tetragonal Zr2Be2Hg in P4/mbm, no. 127 was studied in the Boltzmann equation for a metal (on r2SCAN's electron-phonon coupling, with PBEsol's spin-orbit correction), where its electron MFP at 300 K (r²SCAN, incl. SOC correction if any) equals 8.3 nm, its r2SCAN electron-phonon resistivity at 300 K, SOC-corrected where applicable equals 61.97 μΩ·cm, its r2SCAN resistivity of a square wire of width 8 nm at 300 K, including any spin-orbit correction equals 80.8 μΩ·cm, its τ_Drude (300 K, r2SCAN, SOC-corrected where applicable) equals 23.5 fs, its resistivity anisotropy ρ_max/ρ_min equals 1.60 and its phonon-limited resistivity along the most conductive direction at 300 K equals 46.43 μΩ·cm. Within DFT (r2SCAN), LaCd2 in P6/mmm is found to have a volume of 27 Å3/atom. Within Boltzmann equation in r2SCAN+U, monoclinic Bi2MnPdO6 in C2/c, no. 15 is found to have a wave-like tunneling fraction of the lattice thermal conductivity at 300 K from the Boltzmann transport equation with r2SCAN+U of 16.46 % and an average phonon linewidth-to-frequency ratio at 300 K from the Boltzmann transport equation with r2SCAN+U of 3.78 %. wurtzite cadmium telluride in P6_3mc, no. 186 was studied in r2SCAN+rVV10, where its modulus of rigidity equals 13 GPa and its elastic modulus equals 36 GPa. As measured, CdTe (F-43m) has a shear modulus of 13.9 GPa (polycrystal). As measured, CdTe (cubic, F-43m) has a Young's modulus of 36.52 GPa.